Task: estimate the r2SCAN+SOC result for the (100) surface plane of WTa4 in I4/m (7.3 Å thick film).
Answer: surface energy 3.18 J/m²

Task: estimate the DFT-PBEsol result for the (10-11) surface plane of In4Ni2Mg in R-3m (3.7 Å thick film).
Answer: surface energy 0.89 J/m²

Task: estimate the r2SCAN+SOC result for the (100) surface of CdSn4Se5 in I4/m (9.3 Å film) (remark: doubtful: it includes the strain energy of another functional's geometry).
Answer: surface energy 0.25 J/m²

Task: estimate the EAM (force field) result for the (10-11) surface of Ta6Mo in R-3 (8.2 Å film).
Answer: surface energy 2.46 J/m²